Calculated properties

[r2SCAN+rVV10] 4H-SiC(000-1), with one H on each top C atom, after adsorbing 12.2 H per nm², 0.98 nm² cell (remark: a rebuilt layer, which a real surface needn't reach; from a provisional projection; on the hexagonally stacked one of this polytype's two terraces): mean ICOHP of the intact back bonds to C before the modification (lifted surface Si bonded to 3 H of the added atoms) = -7.27 eV, mean ICOHP of the intact back bonds to C after the modification (lifted surface Si bonded to 3 H of the added atoms) = -6.64 eV